hydroxylated bixbyite Y2O3(111), with 3.1 bridging OH per nm², after replacing 2.1 OH per nm² by Cl, removal of one surface atom as YCl3(g), 1.94 nm² cell by r2SCAN+rVV10 (remark: not checked against measurements; an upper bound) -> lowest removal energy found among the sites, with any ligands supplied by the surface 12.08 eV
Si (Fd-3m), ordered alloy with C on 1 of 32 Si sites, neutral Si31C cell of symmetry I-43m, in tension along [111], other stresses relaxed by RPBE (remark: not checked against measurements; earlier instabilities weren't tested) -> relative change in ideal tensile strength (ITS) compared with the undoped material -10.5 %
methyl-terminated amorphous SiO<sub>2</sub> with residual OH (2.8 Si-CH<sub>3</sub> and 1.4 OH per nm²), a model of SiOCH, reaction O-H* + Si2Cl6 → O-Si(SiCl3)Cl2* + HCl, 1.45 nm² cell by ωB97M-V//r2SCAN+rVV10 (remark: r2SCAN+rVV10 missed its lab check on barriers; one patch of a glass that a learned potential made; the slab may have a lower form) -> ΔE‡ (from the adsorbed state) 0.89 eV, apparent barrier (transition state vs. separated reactants) 0.29 eV
vacuum-separated HfO<sub>2</sub> (010) slab containing 6 cation planes and constructed from the nonpolar orthorhombic structure (space group Pbcn), indexed on a 4.9 × 5.7 × 5.2 Å cell, bare by one-shot HSE06 on r2SCAN+rVV10 orbitals and geometries (remark: not checked against measurements) -> surface energy σ (mean of both faces) 1.4 J m-2, ΔE vs. bulk monoclinic (P21/c) 440.9 meV per cation, energy of the parent bulk crystal relative to the bulk monoclinic (P21/c) phase 65.4 meV per cation
gas-phase dissociative electron attachment e⁻ + AlBr3(NCMe) → AlBr2(NCMe)⁻ (as loosely held pieces) + Br, NCMe: acetonitrile by ωB97M-V//ωB97X-D3(BJ) (remark: not checked against measurements) -> reaction threshold energy from thermochemistry at 0 K 2.28 eV
O_i defect in amorphous In-Ga oxide, cation ratio In:Ga = 1:5, at a site where it rests at charge 0 as a peroxide ion, with O bonded to Ga at 1.93 Å, Ga at 2.01 Å, and O bonded to Ga at 1.94 Å, Ga at 2.18 Å by DFT-r2SCAN (remark: a learned potential made the glass; not checked against measurements, and a related check on crystals missed; a single hole may be bound too weakly; one site in one model) -> correlation energy U -0.72 eV
monoclinic gallium sesquioxide, substitutional Cr impurity at the Ga site (Cr<sub>Ga</sub>), on the 4i site with 6 O neighbours at a mean 2.00 Å by DFT-HSE06 (remark: this method missed its lab check) -> most positive stable charge 1 e, lowest thermodynamically stable charge state 0.00 e
amorphous Ta<sub>2</sub>O<sub>5</sub> with 4.7 OH/nm², reaction O-H* + Ru(C6H6)(chd) → O-Ru(chd)(C6H6·H)* (Ru(C6H6)(chd) = (benzene)(1,3-cyclohexadiene)ruthenium), 1.27 nm² cell, gas at 10 Pa by transition-state theory on optB88-vdW//r2SCAN+rVV10 (remark: r2SCAN+rVV10 missed its lab check on sticking probabilities; a lower path may exist; one patch of a glass that a learned potential made; the slab has a lower form; with estimated vibrations) -> log10 of the rate constant from the adsorbed state in s⁻¹ at 250 °C 0.2
the gas-phase reaction SiH3Me → SiHMe + H2 by transition-state theory on ωB97M(2)//PBE0-D3(BJ) (remark: not checked against measurements) -> log10(k∞/s⁻¹) at 200 °C -15.1, log10(k∞/s⁻¹) at 300 °C -10.0, log10(k∞/s⁻¹) at 400 °C -6.4
gas-phase dissociative ionization e⁻ + SnMeBr → SnBr + CH3⁺ + 2 e⁻ by PBE0-D3(BJ)//ωB97X-D3(BJ) (remark: not checked against measurements) -> reaction threshold energy from thermochemistry at 0 K 12.28 eV
C14 TiZn<sub>2</sub> (P6<sub>3</sub>/mmc) by optB88-vdW//rev-vdW-DF2 (remark: not checked against measurements) -> E<sub>form</sub> -0.2 eV per atom
alpha-Al2O3 (R-3c), vacancy of O, net spin 0 μB at charge 0 and 1 μB at charge -1 by DFT-r2SCAN (remark: one charge is never the lowest (negative U)) -> generalized coordinate change ΔQ, charge states 0/-1 3.06 amu^½ Å, largest atomic displacement between the 0 and -1 charge states 0.46 Å
Mo atom inserted into amorphous Zr<sub>2</sub>Al<sub>2</sub>O<sub>7</sub>, mean over cells' lowest sites by DD-PBE0 on r2SCAN geometries (remark: not checked against measurements; a learned potential made the glass) -> (+6/+5) CTL above the VBM 1.40 eV, (+5/+4) CTL above the VBM 2.01 eV, (+4/+3) CTL above the VBM 2.89 eV, (+3/+2) CTL above the VBM 4.23 eV
amorphous Al3O3N, one H2O molecule, at one cell's lowest site, centred 2.27 Å from the nearest atom of the undisturbed glass, closest contact H to O 1.58 Å, at rest by r2SCAN+rVV10 (remark: a learned potential made the glass; for the intact gas, which may also react with the glass) -> highest harmonic vibrational wavenumber of the guest in the rigid glass 3590 cm^-1, 2nd highest harmonic frequency of the guest (host atoms fixed) 2840 cm^-1, harmonic vibrational frequency of the guest's 3rd highest mode with the glass atoms frozen 1610 cm^-1, 4th largest harmonic wavenumber of the guest species with the host immobilized 1080 cm^-1, 5th largest harmonic wavenumber of the guest species with the host immobilized 860 cm^-1, 6th largest harmonic wavenumber of the guest species with the host immobilized 600 cm^-1
amorphous In-Ga-Zn oxide (In:Ga:Zn = 5:1:3), O atom (bonded to 1 In, 1 Ga and 1 Zn; 1.89 Å from the defect) at an O vacancy holding two H (charge +2; as one H on metal and a hydroxyl; the missing O was bonded to 3 In and 1 Ga; nearest metals Ga at 1.8 Å, In at 2.3 Å, In at 2.3 Å, In at 2.3 Å and In at 3.5 Å) by DFT-r2SCAN (remark: not checked against measurements; a learned potential made the glass; without the cell's charged background, about 0.2 eV higher per unit of positive charge; with the core hole its sign may differ) -> initial-state O 1s core-level shift (CLS) from the mean O binding energy in the defect-free film 0.62 eV, O 1s binding energy shift in the initial-state approximation, relative to the same atom without the defect 0.16 eV
perovskite compound SrZrO<sub>3</sub>, stress-free, space group Pnma, pseudocubic axes a ≤ b ≤ c, single domain at 0 K and fixed strain by DFT-PBEsol -> static k-value in the a direction 39.5, static κ along the b axis 36.2, static dielectric tensor component ε<sub>cc</sub> 36.2